compound & system & theory & remark & ΔH(298 K) relative to separated reactants [kJ mol⁻¹] \\
\hline
reactant complex of the gas-phase addition WO2Cl2 + SiH3N(CH3)2 → WO(N(CH3)2)(SiH3O)Cl2 & multiplicity = 1 & PBE0-D3(BJ)//ωB97X-D3(BJ) & not checked against measurements & -69.6 \\
gas-phase adduct of Al(C₂H₅)₃ with CH₃CH₂OH preceding protonolysis to Al(CH₃CH₂O)(C₂H₅)₂ and C₂H₆ & multiplicity = 1 & PW6B95-D3(BJ)//ωB97X-D3(BJ) & not checked against measurements & -85.4 \\
reactant complex of the gas-phase abstraction Pt(acac)2 + NH2 → Pt(CH3C(O)CHC(CH2)O)(acac) + NH3 & doublet; acac: acetylacetonate & ωB97M-V//ωB97X-D3(BJ) & not checked against measurements & -15.2 \\
the reactant complex of the gas-phase oxidative addition MoHCp(CO)2 + H2O → MoH2Cp(OH)(CO)2 & singlet & ωB97M-V//ωB97X-D3(BJ) & not checked against measurements & -82.3 \\
reactant complex of the gas-phase reaction HfCp2Cl2 + Si(NH2)4 → Hf(NH2)CpCl2 + Si(NH2)3(cyclo[CHCHCHCHCH]) & singlet; second reactant: a molecular model of an amino group; surface modeled: silicon nitride & r²SCAN-D4//ωB97X-D3(BJ) & not checked against measurements & -21.2 \\
reactant complex of the gas-phase oxidative addition Rh(EtCp)(CO) + HI → RhH(EtCp)I(CO) & multiplicity = 1 & ωB97M-V//ωB97X-D3(BJ) & not checked against measurements & -92.9 \\
intermediate of the gas-phase ligand exchange Co(acac)2 + BCl3 → Co(acac)Cl + BCl2OC(CH3)(CHC(CH3)(O)) & quartet, with both the old and the new bonds; acac: acetylacetonate & ωB97M-V//ωB97X-D3(BJ) & not checked against measurements & -91.9 \\
the reactant complex of the gas-phase insertion WBr5 + GeH2 → W(GeH2Br)Br4 & doublet & r²SCAN-D4//ωB97X-D3(BJ) & not checked against measurements; strong spin-orbit coupling is left out & -130.6 \\
product complex of the gas-phase protonolysis Nb(N(CH₃)₂)5 + HI → Nb(N(CH₃)₂)4I + HN(CH₃)₂ & multiplicity = 1 & ωB97M-V//ωB97X-D3(BJ) & not checked against measurements & -144.9 \\
intermediate in the gas-phase ligand-exchange reaction NiCl₂ + Al(C₂H₅)₃ → Ni(C₂H₅)Cl + Al(C₂H₅)₂Cl & triplet electronic state, with both the bonds the reaction breaks and those it forms & PW6B95-D3(BJ)//ωB97X-D3(BJ) & not checked against measurements & -163.6 \\
reactant complex (RC) for the ligand-exchange reaction GeCl₂(CH₃)₂ + Al(CH₃)₃ → GeCl(CH₃)₃ + Al(CH₃)₂Cl in the gas phase & multiplicity = 1 & ωB97M-V//ωB97X-D3(BJ) & not checked against measurements & -37.2 \\
the product complex of the gas-phase ligand exchange ReCl5 + BH3 → ReHCl4 + BH2Cl & triplet & PBE0-D3(BJ)//ωB97X-D3(BJ) & not checked against measurements; strong spin-orbit coupling is left out & -122.8 \\